When Ga$_{3}$SiCN$_{3}$ (Pm) is calculated with DFT (PBEsol), the formation energy per atom is -0.57 eV/atom.
When Sr$_{2}$NbN$_{3}$ (C2/c) is calculated with r2SCAN+D3(BJ)-ATM, the formation energy per atom is -1.33 eV/atom.
We ran rVV10 on a nanosheet of Hf$_{2}$ZrS$_{4}$Se$_{2}$ (Cm) (layer count 1) and found that its formation energy per atom is -1.47 eV/atom.
We ran DFT (r2SCAN) on Zn$_{12}$Si$_{5}$GeO$_{24}$ (P1) and found that its formation energy per atom is -2.17 eV/atom.
When RuRh$_{8}$ (I4/mmm) is calculated with DFT (r2SCAN) (remark: doubtful: it includes the strain energy of another functional's geometry), the formation energy per atom is 0.00 eV/atom.
We ran vdW-DF-C09 on Ti$_{4}$MoCo$_{3}$ (P4/mmm) (remark: doubtful: it includes the strain energy of another functional's geometry) and found that its formation energy per atom is -0.36 eV/atom.
We ran PBEsol+D3 on GaAlNAs (Pmn2$_{1}$) (remark: doubtful: it includes the strain energy of another functional's geometry) and found that its formation energy per atom is -0.56 eV/atom.
We ran SOGGA on CsO$_{3}$ (P2$_{1}$/c) (remark: doubtful: it includes the strain energy of another functional's geometry) and found that its formation energy per atom is -0.66 eV/atom.
When K2CuVS4 (Fddd) is calculated with DFT (PBEsol), the formation energy per atom is -1.04 eV/atom.
We ran optB86b-vdW on Ti2Nb4Ni9 (Cm) (remark: doubtful: it includes the strain energy of another functional's geometry) and found that its formation energy per atom is -0.22 eV/atom.
We ran r2SCAN+D3(BJ) on a sheet of TiSn2Se6 (C2/m) (1 layer) and found that its formation energy per atom is -0.60 eV/atom.
We ran DFT (r2SCAN) on Hf$_{5}$Ru$_{4}$Ni (P4/mmm) and found that its formation energy per atom is -0.75 eV/atom.
When FeSnPb2O6 (R3) is calculated with DFT (r2SCAN) (remark: doubtful: it includes the strain energy of another functional's geometry), the formation energy per atom is -1.44 eV/atom.
When SnGe$_{4}$Si (Cm) is calculated with MACE-MPA-0 (machine-learned potential), the formation energy per atom is 0.04 eV/atom.
When Nb$_{2}$V$_{3}$Ru (Cmmm) is calculated with OFR2 (remark: doubtful: it includes the strain energy of another functional's geometry), the formation energy per atom is -0.14 eV/atom.
When SrVSbO$_{6}$ (Cm) is calculated with MS2, the formation energy per atom is -2.30 eV/atom.